Computed values

At the harmonic transition-state theory on RPBE//rev-vdW-DF2 level, the fragmentation of cyclo[CH(SiI$_3$)CHCHCHCH] into cyclopentadienyl and SiI$_3$ (all species adsorbed) on the (021) plane of C49-TiSi$_2$ (Si termination, axes ordered a < c < b) (remark: the surface itself rearranges; an adsorbate has partly split) shows a log10 of the backward rate constant in s⁻¹ (300 °C, per site at unit coverages) of 2.4.